We ran transition-state theory on optB88-vdW//r²SCAN+rVV10 on MoCl5 adsorbed on a full inhibitor layer of aniline (bound by aniline → C6H6N* + ½ H2; 3.9 per nm²), less one molecule per cell, on Mo(110), with half a layer of O in threefold hollows (2×1) (1.82 nm² cell) (remark: not checked against measurements; the adsorbed precursor is ionized, so this holds only at about one per cell; with estimated vibrations) and found that its Arrhenius activation energy for molecular desorption (400 °C) is 1.17 eV, its log10 of the molecular desorption rate constant in s⁻¹ at 250 °C is 5.5, its log10 of the molecular desorption rate constant in s⁻¹ at 400 °C is 8.1 and its log10 of the molecular desorption rate constant in s⁻¹ at 550 °C is 9.7.

When the reaction MoCl3(μ-O)* + H2 → MoHCl2(μ-O)* + HCl on Si(100)-(2×1), with one H on each dimer atom, carrying the product of MoOCl4 → MoOCl3* + Cl* (opening one of the surface's Si-Si bonds) (1.18 nm² cell) is calculated with rev-vdW-DF2//r²SCAN+rVV10 (remark: not checked against measurements; the precursor's own reaction is doubtful), the ΔE, separated reactants → separated products is 0.95 eV.

We ran transition-state theory on r²SCAN+rVV10 on the reaction RuEt(CO)2* + H2 → RuH(CO)2* + C2H6 on amorphous HfO2 with 6.7 OH per nm², carrying the product of O-H* + RuCpEt(CO)2 → O-RuEt(CO)2* + CpH (1.19 nm² cell, gas at 10 Pa) (remark: not checked against measurements; one patch of a glass that a learned potential made; the precursor's own reaction is doubtful) and found that its common logarithm of the net per-site reaction rate in s⁻¹ at 150 °C, competition from other reactions ignored is -2.7, its common logarithm of the net per-site reaction rate in s⁻¹ at 250 °C, competition from other reactions ignored is -1.6, its common logarithm of the net per-site reaction rate in s⁻¹ at 350 °C, competition from other reactions ignored is -0.9 and its common logarithm of the net per-site reaction rate in s⁻¹ at 450 °C, competition from other reactions ignored is -0.3.

When the reaction MoCl5 → MoCl4* + Cl* at a full inhibitor layer of butylphosphonic acid (bound by BuPO3H2 → PC4H10O3* + H*; 2.8 per nm²) on (0001) surface of wurtzite CoO bearing 5.7 bridging OH groups per square nanometre, representing cobalt native oxide (1.40 nm² cell) is calculated with r²SCAN+rVV10 (remark: not checked against measurements; from a constrained structure, not a true saddle), the transition-state energy relative to the separated reactants is -0.89 eV, the activation barrier from the adsorbed state is 1.06 eV and the transition-state energy difference between the inhibited and uninhibited surfaces (inhibited − uninhibited, each at its best site) is 3.20 eV.

When the reaction [C2H5O]* + MoO2Cl2 → Cl* + [C2H5O]MoO2Cl at a full inhibitor layer of ethanol (bound by EtOH + OH* → C2H5O* + H2O; 3.4 per nm²), less one molecule per cell, on amorphous MoO3 slab with a surface OH density of 4.1 per nm², modeling the native oxide on molybdenum (1.46 nm² cell) is calculated with ωB97M-V//r²SCAN+rVV10 (remark: not checked against measurements; in the adsorbed product the ligand only bridges to the surface; one patch of a glass that a learned potential made), the ΔEr for forming the adsorbed products from the non-interacting reactants is -0.84 eV.

When H2 adsorbed on a full inhibitor layer of butyltrihydroxysilane (bound by Si(nBu)(OH)3 → SiC4H11O3* + ½ H2; 5.6 per nm²) on bare TiN(100) surface (1.78 nm² cell) is calculated with transition-state theory on rev-vdW-DF2//r²SCAN+rVV10 (remark: r2SCAN+rVV10 missed its lab check on layers' densities and losses), the log10 of the molecular desorption rate constant in s⁻¹ at 150 °C is 12.0, the log10 of the molecular desorption rate constant in s⁻¹ at 250 °C is 11.9, the log10 of the molecular desorption rate constant in s⁻¹ at 350 °C is 11.9 and the log10 of the molecular desorption rate constant in s⁻¹ at 450 °C is 11.8.

When SiH3(NSi2H6) adsorbed on a full inhibitor layer of butanethiol (bound by BuSH → C4H9S* + ½ H2; 6.1 per nm²) on bare (111) face of copper (1.48 nm² cell) is calculated with rev-vdW-DF2//r²SCAN+rVV10 (remark: not checked against measurements), the ΔE_ads for the molecularly adsorbed state (negative = stable) is -0.32 eV.

When bis(cyclopentadienyl)cobalt adsorbed on a full inhibitor layer of bis(dimethylamino)dimethylsilane (bound by SiMe2(NMe2)2 → SiC6H17N2* + ½ H2; 1.9 per nm²), less one molecule per cell, on bare (0001) face of ruthenium (1.57 nm² cell) is calculated with r²SCAN+rVV10, the closest C···Ru contact, C of the molecule to Ru of the surface is 2.23 Å, the height of the precursor Co atom above the topmost heavy atom of the undisturbed layer is -0.8 Å and the total Bader charge of the adsorbed molecule is -0.49 e.

When the reaction Ru(dmbd)(CO)3 → Ru(dmbd)(CO)2* + CO (Ru(dmbd)(CO)3 = tricarbonyl(2,3-dimethylbutadiene)ruthenium) on F/NH-terminated amorphous Si3N4 (4.3 F nm⁻², 4.3 NH nm⁻²) (1.16 nm² cell, gas at 10 Pa) is calculated with transition-state theory on r²SCAN+rVV10 (remark: this method missed its lab check on sticking probabilities; a higher saddle may lie on the way; an unconfirmed saddle; an upper limit; its edge-sharing tetrahedra may be unusually reactive; one patch of a glass that a learned potential made; the slab has a lower form), the common logarithm of the net per-site reaction rate in s⁻¹ at 150 °C, competition from other reactions ignored is -13.0, the common logarithm of the net per-site reaction rate in s⁻¹ at 250 °C, competition from other reactions ignored is -10.7, the common logarithm of the net per-site reaction rate in s⁻¹ at 350 °C, competition from other reactions ignored is -9.0 and the common logarithm of the net per-site reaction rate in s⁻¹ at 450 °C, competition from other reactions ignored is -7.8.

We ran r²SCAN+rVV10 on the reaction MoO2Cl2 → MoOCl2* + O* at a full inhibitor layer of butanethiol (bound by BuSH → C4H9S* + ½ H2; 6.5 per nm²) on bare NiAl(110) surface (0.92 nm² cell) (remark: not checked against measurements; from a constrained structure, not a true saddle; includes a rearrangement of the surface; the inhibitors move aside, over an unknown barrier; the top may be a constrained point on the way into the layer) and found that its transition-state energy relative to the separated reactants is 0.87 eV and its transition-state energy difference between the inhibited and uninhibited surfaces (inhibited − uninhibited, each at its best site) is 2.94 eV.

When the reaction [C6H5O]* + MoCl5 → Cl* + [C6H5O]MoCl4 at a full inhibitor layer of phenol (bound by phenol + OH* → C6H5O* + H2O; 4.1 per nm²), less one molecule per cell, on amorphous SiO2 with 4.1 OH/nm² (1.45 nm² cell) is calculated with r²SCAN+rVV10 (remark: an unconfirmed saddle; one patch of a glass that a learned potential made; the slab has a lower form), the transition-state Bader charge of the reacting Si atom is 3.28 e, the transition-state Bader charge of the reacting O atom is -1.35 e, the transition-state Bader charge of the reacting Mo atom is 2.11 e and the transition-state Bader charge of the reacting Cl atom is -0.60 e.

We ran transition-state theory on r²SCAN+rVV10 on the reaction Zr(NMe2)4 → C8H23N4Zr* + H* (by C-H scission; Zr(NMe2)4 = tetrakis(dimethylamido)zirconium) on amorphous RuO2 film on Ru(0001) bearing 3.8 OH/nm² (model of the native oxide on Ru) (1.57 nm² cell, gas at 10 Pa) (remark: this method missed its lab check on sticking probabilities; includes a change of the surface's moments; includes a rearrangement of the surface; its electronic state is in doubt; one patch of a glass that a learned potential made; the product can fall back, so it assumes a further step that takes 1 s; with estimated vibrations) and found that its common logarithm of the net per-site reaction rate in s⁻¹ at 150 °C, competition from other reactions ignored is -3.9, its common logarithm of the net per-site reaction rate in s⁻¹ at 250 °C, competition from other reactions ignored is -0.7, its common logarithm of the net per-site reaction rate in s⁻¹ at 350 °C, competition from other reactions ignored is 1.3 and its common logarithm of the net per-site reaction rate in s⁻¹ at 450 °C, competition from other reactions ignored is 1.6.

We ran rev-vdW-DF2//r²SCAN+rVV10 on the reaction Mo(NMe2)4 → Mo(NMe2)3* + NMe2* (Mo(NMe2)4 = tetrakis(dimethylamido)molybdenum) at a full inhibitor layer of aniline (bound by aniline → C6H6N* + ½ H2; 2.7 per nm²), less one molecule per cell, on bare (110) face of tungsten (1.48 nm² cell) (remark: not checked against measurements; a higher saddle may lie on the way) and found that its transition-state energy relative to the separated reactants is 0.67 eV and its transition-state energy difference between the inhibited and uninhibited surfaces (inhibited − uninhibited, each at its best site) is 4.90 eV.

When the reaction O-[C6H11]* + MoO2Cl2 → O-MoOCl2(O[C6H11])* at a full inhibitor layer of 3-hexyne (bound by hexyne + H* → C6H11*; 2.7 per nm²) on amorphous WO3 with 4.1 OH per nm² (a model of tungsten's native oxide) (1.46 nm² cell, gas at 10 Pa) is calculated with transition-state theory on HSE06-D3(BJ)//r²SCAN+rVV10 (remark: not checked against measurements; a surface atom is drawn up, over an unknown barrier; from a constrained structure, not a true saddle; its electronic state is in doubt; one patch of a glass that a learned potential made; the product can fall back, so it assumes a further step that takes 1 s; with estimated vibrations), the common logarithm of the net per-site reaction rate in s⁻¹ at 250 °C, competition from other reactions ignored is -17.7, the common logarithm of the net per-site reaction rate in s⁻¹ at 400 °C, competition from other reactions ignored is -16.9 and the common logarithm of the net per-site reaction rate in s⁻¹ at 550 °C, competition from other reactions ignored is -16.3.

We ran HSE06-D3(BJ)//r²SCAN+rVV10 on bis(cyclopentadienyl)ruthenium adsorbed on a-Si2N2O with NH2, OH and NH surface densities of 1.7, 3.4 and 3.4 nm⁻² (1.18 nm² cell) (remark: not checked against measurements; one patch of a glass that a learned potential made; the slab has a lower form) and found that its ΔE_ads for the molecularly adsorbed state (negative = stable) is -0.85 eV.

When the reaction Hf(NMe2)4 → Hf(NMe2)3* + NMe2* (Hf(NMe2)4 = tetrakis(dimethylamido)hafnium) at a full inhibitor layer of aniline (bound by aniline → aniline*; 0.9 per nm²) on amorphous Al2O3 surface with 7.2 F atoms per nm² (1.11 nm² cell) is calculated with optB88-vdW//r²SCAN+rVV10 (remark: not checked against measurements; in the adsorbed product the ligand only bridges to the surface; one patch of a glass that a learned potential made; the slab has a lower form), the ΔEr for forming the adsorbed products from the non-interacting reactants is -2.01 eV.

When the reaction HfCp(NMe2)3 → Hf(C5H5)(NMe2)2* + NMe2* (with further changes of bonds; HfCp(NMe2)3 = (cyclopentadienyl)tris(dimethylamido)hafnium) on amorphous InGaZnO4 with 6.9 OH/nm² (1.16 nm² cell) is calculated with optB88-vdW//r²SCAN+rVV10 (remark: r2SCAN+rVV10 missed its lab check on barriers; a lower path may exist; crowded by its periodic images; one patch of a glass that a learned potential made; the slab has a lower form), the activation barrier from the adsorbed state is 1.11 eV and the transition-state energy relative to the separated reactants is -1.46 eV.